Simulation summary

Formula, Symmetry, Method, Remark, Result
rhombohedral CuCoOSe, No. 160, DFT (r2SCAN), doubtful: it includes the strain energy of another functional's geometry, ΔE_f -0.46 eV per atom
Pd3Zn3SnGe, Pm, PET-OMat-S (machine-learned potential), without LO-TO splitting, ω_max(Γ) 184 cm-1